r2SCAN shifted to the HSE06 gap gives monoclinic ZnInGaSe₂S₂ in C2 a refractive index at 589 nm (at 14° from a) of 2.60, a refractive index at 589 nm (along b) of 2.60 and a refractive index at 589 nm (at 58° from c) of 2.64.
r2SCAN+U shifted to the HSE06 gap gives monoclinic Ca₂CrAsO₆ in P2₁/m a refractive index at 589 nm (at 9° from c) of 2.07, a refractive index at 589 nm (nearly perpendicular to the bc plane) of 2.07 and a refractive index at 589 nm (along b) of 2.10.